LDA run on HfAlC2 in P4/mmm, tetragonal finished: DOS near E_F (about ±0.2 eV) = 0.599 states/eV per atom, Fermi velocity averaged over the Fermi surface = 4.356 10⁵ m/s
RPA@r²SCAN run on KScS2 in R-3m, rhombohedral finished: formation energy from the elements = -2.10 eV/atom
PET-OMat-S (machine-learned potential) run on Na2SrPbI6 in R3, rhombohedral finished: lowest ω_opt(Γ) (< 0 if imaginary) = 32.99 1/cm
r²SCAN run on In4As2PSb in I-4, tetragonal, +1% biaxial strain in the (001) plane finished: out-of-plane strain ε_⊥ for the (001) orientation = -1.091 %
PBEsol+DMFT run on vanadium disilicide in P6_222, hexagonal, on the lattice of HfSi2 finished: calculated E_gap = 0.00 eV
r²SCAN run on BaAg2GeSSe3 in P1, triclinic, -1% uniaxial strain along [100] (remark: without LO-TO splitting) finished: highest Γ-point phonon frequency = 373 1/cm
SCAN run on potassium fluoride in Fm-3m, cubic, -0.8% biaxial strain in the (111) plane finished: strain-induced change in total energy = 0.547 meV per atom, mean in-plane stress (negative in compression) = -0.438 GPa
PET-OMat-S (machine-learned potential) run on MoSiB4 in Immm finished: lowest ω_opt(Γ) (< 0 if imaginary) = -144.3 1/cm
r²SCAN run on Fe2NiZnN in P4/mmm finished: magnetic moment per atom = 1.00 μB per atom
PBEsol run on vacancy-ordered double perovskite cesium hafnium bromide in Fm-3m, cubic finished: calculated E_gap = 3.17 eV
PBEsol run on CaAgGa3 in I-4m2, tetragonal, on the lattice of CaMgGa3 finished: DOS near E_F (about ±0.2 eV) = 0.355 states/eV per atom, direction-averaged Drude plasma frequency = 5.511 eV, bare in-plane plasma frequency ω_p,ab = 5.594 eV, intraband plasma frequency ω_p (E ∥ c) = 5.341 eV, orientationally averaged ρλ figure of merit = 13.74 10⁻¹⁶ Ω m², basal-plane ρλ = 13.19 10⁻¹⁶ Ω m²
PBEsol run on Ga5AlP4Sb2 in Pmm2, orthorhombic, +0.75% biaxial strain in the (001) plane finished: lowest ω_opt(Γ) (< 0 if imaginary) = 49.50 1/cm